DFT results

BeCdZnTe3 [#156] was studied in r2SCAN meta-GGA, where its direction-averaged hole mass mh (harmonic mean) equals 0.300 m_e.
AlPSe3 [#146] was studied in rVV10, where its direction-averaged hole mass mh (harmonic mean) equals 0.573 m_e, its GH equals 8.77 GPa, its E_VRH equals 24.06 GPa, its C11 equals 70.87 GPa and its C12 equals 56.95 GPa.
LuSbO4 [#125] was studied in WC, where its direction-averaged hole mass mh (harmonic mean) equals 2.579 m_e.
Within DFT-LDA, Zn5HgS6 [#1] is found to have a direction-averaged hole mass mh (harmonic mean) of 0.524 m_e.
BaSrCrO4 [#11] was studied in HISS (remark: doubtful), where its direction-averaged hole mass mh (harmonic mean) equals 7.596 m_e.
Within DFT (PBEsol), Ba4Au2S4BrCl [#10] (remark: doubtful: the cells may differ in a second way, such as a distortion that only some of them made, so their differences needn't come from the stated change) is found to have a direction-averaged hole mass mh (harmonic mean) of 1.040 m_e.
Within DFT (PBEsol), Ba2PbCaSe3S [#1] is found to have a direction-averaged hole mass mh (harmonic mean) of 0.558 m_e.
Within rVV10, a two-dimensional crystal of W5S7Se3 [#8] (1L) is found to have a direction-averaged hole mass mh (harmonic mean) of 0.445 m_e.
MgHg2Te3 [#9] was studied in MS-B86bl, where its direction-averaged hole mass mh (harmonic mean) equals 0.121 m_e.
Within BEEF-vdW, Ge5C3 [#121] is found to have a direction-averaged hole mass mh (harmonic mean) of 0.183 m_e, a GH of 100.9 GPa, an E_VRH of 235.4 GPa, a C11 of 220.1 GPa, a C12 of 64.95 GPa and a C13 of 68.69 GPa.
BeCu2Cl4 [#121] was studied in TASK, where its direction-averaged hole mass mh (harmonic mean) equals 2.732 m_e.
KIn2ClBr2 [#139] was studied in DFT (PBEsol), where its direction-averaged hole mass mh (harmonic mean) equals 0.308 m_e, its GH equals 7.02 GPa, its E_VRH equals 18.90 GPa, its C11 equals 30.55 GPa and its C12 equals 23.69 GPa.
Within HSE06 hybrid DFT, PbBiSbO6 [#149] is found to have a direction-averaged hole mass mh (harmonic mean) of 0.628 m_e, a GH of 41.76 GPa, an E_VRH of 109.4 GPa, a Γ-point frequency of the computational cell's topmost phonon branch of 658.1 cm^-1, a ΔE_mix vs. P-31m PbSb2O6 and P-31m PbBi2O6 of 4.922 meV/atom and a Poisson's ratio from the Hill-averaged bulk and shear moduli of 0.310.
Within r2SCAN meta-GGA, KLiAgVO4 [#82] is found to have a direction-averaged hole mass mh (harmonic mean) of 4.356 m_e and a ΔE_mix vs. I-42m KAg2VO4 and I-42m KLi2VO4 of -19.22 meV/atom.
LiScPdSn [#216] was studied in r2SCAN meta-GGA, where its direction-averaged hole mass mh (harmonic mean) equals 0.323 m_e.
Within r2SCAN+D3(BJ), a two-dimensional crystal of ZnS2C2O6F6 [#148] (1L) is found to have a direction-averaged hole mass mh (harmonic mean) of 1.780 m_e.
RbNaLiAsCl6 [#146] was studied in DFT-LDA (remark: doubtful), where its direction-averaged hole mass mh (harmonic mean) equals 4.687 m_e.
Zr3S2Se4 [#146] was studied in DFT-LDA, where its direction-averaged hole mass mh (harmonic mean) equals 0.575 m_e.
CsTlZn2Sb2 [#164] was studied in r2SCAN+SOC, where its direction-averaged hole mass mh (harmonic mean) equals 0.161 m_e.
Cs3Ag2Cl3Br2 [#139] was studied in mTASK, where its direction-averaged hole mass mh (harmonic mean) equals 1.134 m_e.
boron subphosphide (B6P) [#166] was studied in r2SCAN meta-GGA (remark: doubtful), where its direction-averaged hole mass mh (harmonic mean) equals 0.661 m_e.
Within r2SCAN meta-GGA, rubidium indium selenide (RbInSe2) [#12] (remark: doubtful) is found to have a direction-averaged hole mass mh (harmonic mean) of 0.582 m_e.
Within DFT (PBEsol), RbTlIn2I2Cl2 [#10] (remark: doubtful) is found to have a direction-averaged hole mass mh (harmonic mean) of 0.345 m_e.
Within mBEEF, Na3LaCl6 [#148] is found to have a direction-averaged hole mass mh (harmonic mean) of 3.503 m_e.